Simulation summary

formula & system & method & remark & d_W-H [Å] & minimum bond distance r$_{min}$(W–W) [Å] & longest W–W bond length [Å] & substrate–adsorbate bond distance d(W–Si) [Å] \\
\hline
bare W(110) & surface W atom (bonded to H and 10 W, and to Si of the adsorbate; level with the adsorbate-free surface's top heavy atom; one of 3 alike) beside the adsorbed product of the step SiH4 → SiH3* + H*, coverage 0.88 per nm² & r2SCAN+rVV10 & the product may have lower forms & 2.00 & 2.72 & 3.23 & 2.49 \\